Calculated properties

Compound; System; Functional; Remark; Result
wurtzite Ga₀.₇₅Sc₀.₂₅N with 2.08% Lu on the cation sublattice; stress-free, one quasi-random Ga35Sc12LuN48 cell, uniform polarization reversal through the layered hexagonal structure; r2SCAN; "the same calculation in r2SCAN+rVV10 missed its lab check; real films switch at far lower fields"; "intrinsic coercive field from the path's steepest slope (forward) 25.6 MV/cm; intrinsic coercive field from the path's steepest slope (backward) 25.3 MV/cm"
adsorbate-free Mo(110); "N atom (bonded to 2 H and N, and to Mo of the surface; one of 2 alike) of intact adsorbed N2H4, coverage 0.89 per nm²"; r2SCAN ΔSCF on r2SCAN+rVV10 geometries; -; core-level N 1s binding energy (from the Fermi level, calibrated to one measured line) 401.17 eV
PCl₃ precursor or reactant on a fluorinated monoclinic HfO₂(1̄11) surface with 18.3 fluorine atoms per nm²; coverage 0.76 per nm², intact; HSE06-D3//r2SCAN+rVV10; "not checked against measurements; the surface is metastable, as it has a lower form"; adsorption energy (negative if bound) -0.67 eV
amorphous 2:1:2 indium-gallium-zinc oxide; "Ga atom (bonded to 4 O; 3.87 Å from the defect) at an O vacancy (charge 0; the missing O was bonded to 1 In, 1 Ga and 1 Zn; nearest metals Ga at 1.5 Å, Zn at 1.6 Å, In at 2.2 Å, Zn at 3.3 Å and Zn at 3.4 Å)"; LAK on r2SCAN geometries; "such values missed their lab check; a learned potential made the glass"; quadrupole coupling C_Q of ⁷¹Ga -19.2 MHz